Calculated properties

compound & space group & theory & remark & formation energy [eV per atom] \\
\hline
Ir5Co7 & P3m1, trigonal & DFT (PBEsol) & not the ground state & 0.07 \\
Ni5B2 & Cmmm, orthorhombic & SevenNet-0 (machine-learned potential) & - & -0.16 \\
MgSc2Se2Te2 & C2, monoclinic & HSE06 hybrid DFT & - & -1.33 \\
CrPd5Cu2 & I4/mmm, tetragonal & HSE06 hybrid DFT & not the ground state; doubtful: the cell isn't fully relaxed & -0.21 \\
NbMoW4CN5 & Pm, monoclinic & DFT (PBEsol) & - & -0.51 \\
CaCe3Se4 & Cmmm, orthorhombic & r2SCAN meta-GGA & doubtful & -2.15 \\
MnPd2 & C2/m, monoclinic & SevenNet-0 (machine-learned potential) & - & -0.20 \\
lithium aluminum diselenide (LiAlSe2) & I-42d, tetragonal & r2SCAN meta-GGA & - & -1.28 \\
C4H20Al4Cl2P2O6 & P-1, triclinic & rVV10 & doubtful: the cell isn't fully relaxed & -0.84 \\
Ag2CdSiSTe3 & Cm, monoclinic & DFT-LDA & doubtful: it includes the strain energy of another functional's geometry & -0.16 \\
HfPt2S3Se3 & P3m1, trigonal & PET-MAD-S 1.6+D3(BJ) (machine-learned potential) & - & -0.85 \\
Zr3Ge & Pm-3n, cubic & optB88-vdW & - & -0.36 \\
BaP3 & P21/c, monoclinic & vdW-DF-C09 & - & -0.76 \\
barium titanium selenide (BaTiSe3) & P4mm, tetragonal & HSE06 hybrid DFT & - & -1.60 \\
Hf4NiGaN2 & P-6m2, hexagonal & BEEF-vdW & - & -0.99 \\
Ta3CoBi & P21/m, monoclinic & r2SCAN meta-GGA & - & 0.18 \\